Simulation summary

r2SCAN+rVV10 predicts that an atomically thin sheet of Li3ScGa2S6 (on the lattice of Li3AlGa2S6) has an IP of 7.39 eV.